r2SCAN meta-GGA gives the (11-20) surface of LiVSe2 [R3m] (10.1 Å film) a calculated energy gap of 0.51 eV.